DFT results

When TaGe2 in P4/nmm is calculated with r2SCAN, the wavelength of the reflectance dip is 690 nm and the minimum reflectance of the dip is 39 %.
We ran r²SCAN+rVV10 on UOBr in R-3m and found that its wavelength of the reflectance dip is 500 nm and its minimum reflectance of the dip is 9 %.
We ran r²SCAN+rVV10 on Ba2Ga in I4/mmm and found that its wavelength of the reflectance dip is 680 nm and its minimum reflectance of the dip is 52 %.
We ran r²SCAN+rVV10 on Rb2PdI6 in Fm-3m and found that its wavelength of the reflectance dip is 540 nm and its minimum reflectance of the dip is 6 %.
We ran r2SCAN on V2Mo8Al in C2/m and found that its wavelength of the reflectance dip is 390 nm and its minimum reflectance of the dip is 57 %.
We ran r2SCAN on ordered LaAu2In0.5Al1.5 in P-4m2 and found that its wavelength of the reflectance dip is 400 nm and its minimum reflectance of the dip is 35 %.
We ran r2SCAN on Re6CoPd in P-6m2 and found that its wavelength of the reflectance dip is 600 nm and its minimum reflectance of the dip is 55 %.
When Nb4ZnGeC2 in P-6m2 is calculated with r2SCAN, the wavelength of the reflectance dip is 480 nm and the minimum reflectance of the dip is 45 %.
When Ba3Cu4P4 in P-3m1 is calculated with r2SCAN, the wavelength of the reflectance dip is 530 nm and the minimum reflectance of the dip is 27 %.
When EuMgGa3 in I-4m2 is calculated with r2SCAN, the wavelength of the reflectance dip is 690 nm and the minimum reflectance of the dip is 53 %.
We ran r2SCAN on TaCoRu in P6_3/mmc and found that its wavelength of the reflectance dip is 420 nm and its minimum reflectance of the dip is 53 %.
We ran r2SCAN on HfTiNbRh in P4mm and found that its wavelength of the reflectance dip is 420 nm and its minimum reflectance of the dip is 48 %.
When RuPtCuSi in F-43m is calculated with r2SCAN, the wavelength of the reflectance dip is 540 nm and the minimum reflectance of the dip is 45 %.
We ran r2SCAN on CaMgSi2 in Pnma and found that its wavelength of the reflectance dip is 580 nm and its minimum reflectance of the dip is 40 %.
We ran r2SCAN on BaPt2O4 in I41/a and found that its wavelength of the reflectance dip is 630 nm and its minimum reflectance of the dip is 3 %.
When RbCd4As3 in R-3m is calculated with r²SCAN+rVV10, the wavelength of the reflectance dip is 550 nm and the minimum reflectance of the dip is 31 %.
When TiAlGe in Cmcm is calculated with r2SCAN, the wavelength of the reflectance dip is 410 nm and the minimum reflectance of the dip is 49 %.
When RbZn3F9 in P6/mmm is calculated with r2SCAN, the wavelength of the reflectance dip is 620 nm and the minimum reflectance of the dip is 25 %.
We ran r²SCAN+rVV10 on CaZnBi2 in P4/nmm and found that its wavelength of the reflectance dip is 670 nm and its minimum reflectance of the dip is 38 %.
When YRhZn in Cmcm is calculated with r2SCAN, the wavelength of the reflectance dip is 480 nm and the minimum reflectance of the dip is 45 %.
When Sr3Au4In2Ga2 in P-3m1 is calculated with r2SCAN, the wavelength of the reflectance dip is 490 nm and the minimum reflectance of the dip is 49 %.
When SrCaGaSi in Amm2 is calculated with r2SCAN, the wavelength of the reflectance dip is 510 nm and the minimum reflectance of the dip is 38 %.
When C14 YOs2 in P6_3/mmc is calculated with r2SCAN, the wavelength of the reflectance dip is 490 nm and the minimum reflectance of the dip is 56 %.
When BaZn2Ga in R-3m is calculated with r2SCAN, the wavelength of the reflectance dip is 460 nm and the minimum reflectance of the dip is 46 %.